Simulation summary

tetragonal CaMnCoP2 (space group I-4m2) / PET-OMat-S (machine-learned potential) / VRH shear modulus G: 70.72 GPa / modulus of elasticity (Hill average): 160.9 GPa / C11: 233.5 GPa / C12: 59.75 GPa / C13: 36.78 GPa / C33: 65.18 GPa